According to scalar-relativistic CCSD(T), the Mo–Cd pair (neutral atoms, isolated) (lowest-lying state found, classical elastic scattering, repulsive part of the interaction, vs. relative kinetic energy) (remark: not checked against measurements) has an elastic momentum-transfer cross section Q<sub>m</sub> at 100 eV of 5.14 Å², an elastic momentum-transfer cross section Q<sub>m</sub> at 300 eV of 3.20 Å², an elastic momentum-transfer cross section Q<sub>m</sub> at 1000 eV of 1.83 Å² and an elastic momentum-transfer cross section Q<sub>m</sub> at 3000 eV of 0.996 Å².
According to scalar-relativistic PBE0, the Sr–Cd pair (neutral atoms, isolated) (lowest-lying state found, classical elastic scattering, repulsive part of the interaction, vs. relative kinetic energy) (remark: not checked against measurements) has an elastic momentum-transfer cross section Q<sub>m</sub> at 100 eV of 5.05 Å², an elastic momentum-transfer cross section Q<sub>m</sub> at 300 eV of 3.15 Å², an elastic momentum-transfer cross section Q<sub>m</sub> at 1000 eV of 1.79 Å² and an elastic momentum-transfer cross section Q<sub>m</sub> at 3000 eV of 0.940 Å².
According to scalar-relativistic LDA, an isolated pair of neutral Cd and Sn atoms (lowest electronic state found, classical scattering by the repulsive part of the potential, by centre-of-mass energy) (remark: not checked against measurements) has an elastic momentum-transfer cross section Q<sub>m</sub> at 100 eV of 5.39 Å², an elastic momentum-transfer cross section Q<sub>m</sub> at 300 eV of 3.54 Å², an elastic momentum-transfer cross section Q<sub>m</sub> at 1000 eV of 1.98 Å² and an elastic momentum-transfer cross section Q<sub>m</sub> at 3000 eV of 1.08 Å².
At the scalar-relativistic ωB97M-V level, the K–Pt pair (neutral atoms, isolated) (lowest-lying state found, classical elastic scattering, repulsive part of the interaction, vs. relative kinetic energy) (remark: not checked against measurements) shows an elastic momentum-transfer cross section Q<sub>m</sub> at 100 eV of 4.24 Å², an elastic momentum-transfer cross section Q<sub>m</sub> at 300 eV of 2.69 Å², an elastic momentum-transfer cross section Q<sub>m</sub> at 1000 eV of 1.50 Å² and an elastic momentum-transfer cross section Q<sub>m</sub> at 3000 eV of 0.783 Å².
At the scalar-relativistic ωB97M-V level, an isolated pair of neutral Ga and Cd atoms (lowest electronic state found, classical scattering by the repulsive part of the potential, by centre-of-mass energy) (remark: not checked against measurements) shows an elastic momentum-transfer cross section Q<sub>m</sub> at 100 eV of 4.47 Å², an elastic momentum-transfer cross section Q<sub>m</sub> at 300 eV of 2.87 Å², an elastic momentum-transfer cross section Q<sub>m</sub> at 1000 eV of 1.55 Å² and an elastic momentum-transfer cross section Q<sub>m</sub> at 3000 eV of 0.822 Å².
At the scalar-relativistic r²SCAN level, an isolated pair of neutral Si and Ni atoms (lowest electronic state found, classical scattering by the repulsive part of the potential, by centre-of-mass energy) (remark: not checked against measurements) shows an elastic momentum-transfer cross section Q<sub>m</sub> at 100 eV of 2.79 Å², an elastic momentum-transfer cross section Q<sub>m</sub> at 300 eV of 1.73 Å², an elastic momentum-transfer cross section Q<sub>m</sub> at 1000 eV of 0.862 Å² and an elastic momentum-transfer cross section Q<sub>m</sub> at 3000 eV of 0.400 Å².
According to scalar-relativistic LDA, the Zn–Ba pair (neutral atoms, isolated) (lowest-lying state found, classical elastic scattering, repulsive part of the interaction, vs. relative kinetic energy) (remark: not checked against measurements) has an elastic momentum-transfer cross section Q<sub>m</sub> at 100 eV of 4.60 Å², an elastic momentum-transfer cross section Q<sub>m</sub> at 300 eV of 2.88 Å², an elastic momentum-transfer cross section Q<sub>m</sub> at 1000 eV of 1.62 Å² and an elastic momentum-transfer cross section Q<sub>m</sub> at 3000 eV of 0.860 Å².
According to scalar-relativistic LDA, an isolated pair of neutral Al and Sb atoms (lowest electronic state found, classical scattering by the repulsive part of the potential, by centre-of-mass energy) (remark: not checked against measurements; the basis may hold a barely bound electron too tightly) has an elastic momentum-transfer cross section Q<sub>m</sub> at 3000 eV of 0.563 Å².
According to scalar-relativistic r²SCAN, the isolated neutral B–B diatomic system (lowest-lying state found, classical elastic scattering, repulsive part of the interaction, vs. relative kinetic energy) (remark: not checked against measurements) has an elastic momentum-transfer cross section Q<sub>m</sub> at 100 eV of 0.964 Å², an elastic momentum-transfer cross section Q<sub>m</sub> at 300 eV of 0.403 Å², an elastic momentum-transfer cross section Q<sub>m</sub> at 1000 eV of 0.136 Å² and an elastic momentum-transfer cross section Q<sub>m</sub> at 3000 eV of 0.0384 Å².
According to scalar-relativistic LDA, the He–Be pair (neutral atoms, isolated) (lowest-lying state found, classical elastic scattering, repulsive part of the interaction, vs. relative kinetic energy) (remark: not checked against measurements) has an elastic momentum-transfer cross section Q<sub>m</sub> at 100 eV of 0.539 Å², an elastic momentum-transfer cross section Q<sub>m</sub> at 300 eV of 0.186 Å² and an elastic momentum-transfer cross section Q<sub>m</sub> at 1000 eV of 0.0421 Å².
At the scalar-relativistic Hartree-Fock level, the Mg–Rb pair (neutral atoms, isolated) (lowest-lying state found, classical elastic scattering, repulsive part of the interaction, vs. relative kinetic energy) (remark: not checked against measurements) shows an elastic momentum-transfer cross section Q<sub>m</sub> at 100 eV of 3.80 Å², an elastic momentum-transfer cross section Q<sub>m</sub> at 300 eV of 2.01 Å², an elastic momentum-transfer cross section Q<sub>m</sub> at 1000 eV of 0.977 Å² and an elastic momentum-transfer cross section Q<sub>m</sub> at 3000 eV of 0.442 Å².
At the scalar-relativistic PBE0 level, an isolated pair of neutral Xe and Ir atoms (lowest electronic state found, classical scattering by the repulsive part of the potential, by centre-of-mass energy) (remark: not checked against measurements) shows an elastic momentum-transfer cross section Q<sub>m</sub> at 100 eV of 5.78 Å², an elastic momentum-transfer cross section Q<sub>m</sub> at 300 eV of 3.84 Å², an elastic momentum-transfer cross section Q<sub>m</sub> at 1000 eV of 2.23 Å² and an elastic momentum-transfer cross section Q<sub>m</sub> at 3000 eV of 1.25 Å².
At the scalar-relativistic ωB97M-V level, the Li–Pt pair (neutral atoms, isolated) (lowest-lying state found, classical elastic scattering, repulsive part of the interaction, vs. relative kinetic energy) (remark: not checked against measurements) shows an elastic momentum-transfer cross section Q<sub>m</sub> at 100 eV of 2.09 Å², an elastic momentum-transfer cross section Q<sub>m</sub> at 300 eV of 1.16 Å², an elastic momentum-transfer cross section Q<sub>m</sub> at 1000 eV of 0.533 Å² and an elastic momentum-transfer cross section Q<sub>m</sub> at 3000 eV of 0.227 Å².
According to scalar-relativistic LDA, an isolated pair of neutral S and Y atoms (lowest electronic state found, classical scattering by the repulsive part of the potential, by centre-of-mass energy) (remark: not checked against measurements) has an elastic momentum-transfer cross section Q<sub>m</sub> at 100 eV of 3.96 Å², an elastic momentum-transfer cross section Q<sub>m</sub> at 300 eV of 2.38 Å², an elastic momentum-transfer cross section Q<sub>m</sub> at 1000 eV of 1.14 Å² and an elastic momentum-transfer cross section Q<sub>m</sub> at 3000 eV of 0.547 Å².
According to scalar-relativistic CCSD(T), the Cu–Pd pair (neutral atoms, isolated) (lowest-lying state found, classical elastic scattering, repulsive part of the interaction, vs. relative kinetic energy) (remark: not checked against measurements; less sure, as one determinant describes the pair poorly) has an elastic momentum-transfer cross section Q<sub>m</sub> at 100 eV of 4.10 Å².
At the scalar-relativistic ωB97M-V level, the Zn–Ir pair (neutral atoms, isolated) (lowest-lying state found, classical elastic scattering, repulsive part of the interaction, vs. relative kinetic energy) (remark: not checked against measurements) shows an elastic momentum-transfer cross section Q<sub>m</sub> at 100 eV of 4.45 Å², an elastic momentum-transfer cross section Q<sub>m</sub> at 300 eV of 2.86 Å², an elastic momentum-transfer cross section Q<sub>m</sub> at 1000 eV of 1.64 Å² and an elastic momentum-transfer cross section Q<sub>m</sub> at 3000 eV of 0.930 Å².
According to scalar-relativistic PBE0, an isolated pair of neutral Ag and Te atoms (lowest electronic state found, classical scattering by the repulsive part of the potential, by centre-of-mass energy) (remark: not checked against measurements) has an elastic momentum-transfer cross section Q<sub>m</sub> at 100 eV of 5.38 Å², an elastic momentum-transfer cross section Q<sub>m</sub> at 300 eV of 3.55 Å², an elastic momentum-transfer cross section Q<sub>m</sub> at 1000 eV of 2.01 Å² and an elastic momentum-transfer cross section Q<sub>m</sub> at 3000 eV of 1.09 Å².
According to scalar-relativistic LDA, an isolated pair of neutral O and Xe atoms (lowest electronic state found, classical scattering by the repulsive part of the potential, by centre-of-mass energy) (remark: not checked against measurements) has an elastic momentum-transfer cross section Q<sub>m</sub> at 100 eV of 3.15 Å², an elastic momentum-transfer cross section Q<sub>m</sub> at 300 eV of 1.91 Å², an elastic momentum-transfer cross section Q<sub>m</sub> at 1000 eV of 0.925 Å² and an elastic momentum-transfer cross section Q<sub>m</sub> at 3000 eV of 0.423 Å².
At the scalar-relativistic MP2 level, an isolated pair of neutral H and Bi atoms (lowest electronic state found, classical scattering by the repulsive part of the potential, by centre-of-mass energy) (remark: not checked against measurements) shows an elastic momentum-transfer cross section Q<sub>m</sub> at 100 eV of 1.33 Å², an elastic momentum-transfer cross section Q<sub>m</sub> at 300 eV of 0.648 Å², an elastic momentum-transfer cross section Q<sub>m</sub> at 1000 eV of 0.250 Å² and an elastic momentum-transfer cross section Q<sub>m</sub> at 3000 eV of 0.0907 Å².
According to scalar-relativistic LDA, the Ne–Ru pair (neutral atoms, isolated) (lowest-lying state found, classical elastic scattering, repulsive part of the interaction, vs. relative kinetic energy) (remark: not checked against measurements) has an elastic momentum-transfer cross section Q<sub>m</sub> at 100 eV of 3.07 Å², an elastic momentum-transfer cross section Q<sub>m</sub> at 300 eV of 1.78 Å², an elastic momentum-transfer cross section Q<sub>m</sub> at 1000 eV of 0.911 Å² and an elastic momentum-transfer cross section Q<sub>m</sub> at 3000 eV of 0.428 Å².
At the scalar-relativistic ωB97M-V level, the isolated neutral Mo–Mo diatomic system (lowest-lying state found, classical elastic scattering, repulsive part of the interaction, vs. relative kinetic energy) (remark: not checked against measurements) shows an elastic momentum-transfer cross section Q<sub>m</sub> at 100 eV of 4.33 Å², an elastic momentum-transfer cross section Q<sub>m</sub> at 300 eV of 2.95 Å², an elastic momentum-transfer cross section Q<sub>m</sub> at 1000 eV of 1.74 Å² and an elastic momentum-transfer cross section Q<sub>m</sub> at 3000 eV of 0.917 Å².
At the scalar-relativistic r²SCAN level, the Br–Ru pair (neutral atoms, isolated) (lowest-lying state found, classical elastic scattering, repulsive part of the interaction, vs. relative kinetic energy) (remark: not checked against measurements) shows an elastic momentum-transfer cross section Q<sub>m</sub> at 100 eV of 4.55 Å², an elastic momentum-transfer cross section Q<sub>m</sub> at 300 eV of 2.95 Å², an elastic momentum-transfer cross section Q<sub>m</sub> at 1000 eV of 1.61 Å² and an elastic momentum-transfer cross section Q<sub>m</sub> at 3000 eV of 0.843 Å².
At the scalar-relativistic CCSD(T) level, an isolated pair of neutral He and Au atoms (lowest electronic state found, classical scattering by the repulsive part of the potential, by centre-of-mass energy) (remark: not checked against measurements) shows an elastic momentum-transfer cross section Q<sub>m</sub> at 100 eV of 1.73 Å², an elastic momentum-transfer cross section Q<sub>m</sub> at 300 eV of 0.926 Å², an elastic momentum-transfer cross section Q<sub>m</sub> at 1000 eV of 0.407 Å² and an elastic momentum-transfer cross section Q<sub>m</sub> at 3000 eV of 0.163 Å².
At the scalar-relativistic CCSD(T) level, the C–Cd pair (neutral atoms, isolated) (lowest-lying state found, classical elastic scattering, repulsive part of the interaction, vs. relative kinetic energy) (remark: not checked against measurements) shows an elastic momentum-transfer cross section Q<sub>m</sub> at 100 eV of 2.60 Å², an elastic momentum-transfer cross section Q<sub>m</sub> at 300 eV of 1.50 Å², an elastic momentum-transfer cross section Q<sub>m</sub> at 1000 eV of 0.735 Å² and an elastic momentum-transfer cross section Q<sub>m</sub> at 3000 eV of 0.320 Å².
According to scalar-relativistic ωB97M-V, an isolated pair of neutral H and Pb atoms (lowest electronic state found, classical scattering by the repulsive part of the potential, by centre-of-mass energy) (remark: not checked against measurements) has an elastic momentum-transfer cross section Q<sub>m</sub> at 100 eV of 1.30 Å², an elastic momentum-transfer cross section Q<sub>m</sub> at 300 eV of 0.634 Å², an elastic momentum-transfer cross section Q<sub>m</sub> at 1000 eV of 0.246 Å² and an elastic momentum-transfer cross section Q<sub>m</sub> at 3000 eV of 0.0897 Å².
According to scalar-relativistic CCSD(T), the Ru–Rh pair (neutral atoms, isolated) (lowest-lying state found, classical elastic scattering, repulsive part of the interaction, vs. relative kinetic energy) (remark: not checked against measurements; less sure, as one determinant describes the pair poorly) has an elastic momentum-transfer cross section Q<sub>m</sub> at 100 eV of 4.46 Å², an elastic momentum-transfer cross section Q<sub>m</sub> at 300 eV of 3.02 Å², an elastic momentum-transfer cross section Q<sub>m</sub> at 1000 eV of 1.80 Å² and an elastic momentum-transfer cross section Q<sub>m</sub> at 3000 eV of 0.982 Å².
At the scalar-relativistic ωB97M-V level, an isolated pair of neutral Y and Au atoms (lowest electronic state found, classical scattering by the repulsive part of the potential, by centre-of-mass energy) (remark: not checked against measurements) shows an elastic momentum-transfer cross section Q<sub>m</sub> at 100 eV of 5.16 Å², an elastic momentum-transfer cross section Q<sub>m</sub> at 300 eV of 3.39 Å², an elastic momentum-transfer cross section Q<sub>m</sub> at 1000 eV of 1.98 Å² and an elastic momentum-transfer cross section Q<sub>m</sub> at 3000 eV of 1.09 Å².
At the scalar-relativistic PBE0 level, an isolated pair of neutral O and Ga atoms (lowest electronic state found, classical scattering by the repulsive part of the potential, by centre-of-mass energy) (remark: not checked against measurements) shows an elastic momentum-transfer cross section Q<sub>m</sub> at 100 eV of 2.34 Å², an elastic momentum-transfer cross section Q<sub>m</sub> at 300 eV of 1.34 Å², an elastic momentum-transfer cross section Q<sub>m</sub> at 1000 eV of 0.635 Å² and an elastic momentum-transfer cross section Q<sub>m</sub> at 3000 eV of 0.287 Å².
According to scalar-relativistic LDA, the Ni–Sr pair (neutral atoms, isolated) (lowest-lying state found, classical elastic scattering, repulsive part of the interaction, vs. relative kinetic energy) (remark: not checked against measurements) has an elastic momentum-transfer cross section Q<sub>m</sub> at 100 eV of 3.64 Å², an elastic momentum-transfer cross section Q<sub>m</sub> at 300 eV of 2.35 Å², an elastic momentum-transfer cross section Q<sub>m</sub> at 1000 eV of 1.35 Å² and an elastic momentum-transfer cross section Q<sub>m</sub> at 3000 eV of 0.701 Å².
At the scalar-relativistic Hartree-Fock level, an isolated pair of neutral Ti and Br atoms (lowest electronic state found, classical scattering by the repulsive part of the potential, by centre-of-mass energy) (remark: not checked against measurements) shows an elastic momentum-transfer cross section Q<sub>m</sub> at 100 eV of 4.16 Å², an elastic momentum-transfer cross section Q<sub>m</sub> at 300 eV of 2.47 Å², an elastic momentum-transfer cross section Q<sub>m</sub> at 1000 eV of 1.22 Å² and an elastic momentum-transfer cross section Q<sub>m</sub> at 3000 eV of 0.596 Å².
According to scalar-relativistic CCSD(T), the Ti–V pair (neutral atoms, isolated) (lowest-lying state found, classical elastic scattering, repulsive part of the interaction, vs. relative kinetic energy) (remark: not checked against measurements; less sure, as one determinant describes the pair poorly) has an elastic momentum-transfer cross section Q<sub>m</sub> at 100 eV of 2.95 Å², an elastic momentum-transfer cross section Q<sub>m</sub> at 300 eV of 1.81 Å², an elastic momentum-transfer cross section Q<sub>m</sub> at 1000 eV of 0.976 Å² and an elastic momentum-transfer cross section Q<sub>m</sub> at 3000 eV of 0.469 Å².
According to scalar-relativistic MP2, an isolated pair of neutral Kr and Hg atoms (lowest electronic state found, classical scattering by the repulsive part of the potential, by centre-of-mass energy) (remark: not checked against measurements) has an elastic momentum-transfer cross section Q<sub>m</sub> at 100 eV of 5.32 Å², an elastic momentum-transfer cross section Q<sub>m</sub> at 300 eV of 3.40 Å², an elastic momentum-transfer cross section Q<sub>m</sub> at 1000 eV of 1.94 Å² and an elastic momentum-transfer cross section Q<sub>m</sub> at 3000 eV of 1.06 Å².